Calculated properties

* Sc2Te3 (C2/c): DFT-PBEsol density of states within about 0.2 eV of the Fermi level 0.088 states/eV per atom
* YAuO2 (R-3m), (10-10) surface, 10.2 Å thick film: HISS calculated band gap 0.00 eV
* ordered CaAs1.75P0.25 (Cm): DFT-HSE06 (remark: doubtful: it includes the strain energy of another functional's geometry) formation energy -0.80 eV per atom
* YPtNi (P-62m), (10-10) surface, 5.9 Å thick film: r2SCAN+rVV10 calculated band gap 0.00 eV
* Hf3Nb3Si2 (R-3): DFT-PBEsol volume 17.5 Å³ per atom
* ordered Sn0.25Ge0.1875Si0.5625 (Pm): DFT-r2SCAN calculated widest gap near the Fermi level 0.296 eV, calculated gap between filled and empty levels 0.296 eV
* BaRu2Ge2 (Fddd), (010) surface, 15.7 Å film: DFT-PBEsol work function 3.92 eV
* yttrium sulfide (Y2S3) (Pnma): DFT-HSE06 calculated smallest direct gap 1.428 eV; vs experimental value: Y2S3 (monoclinic, P21/m): band gap 2.58 eV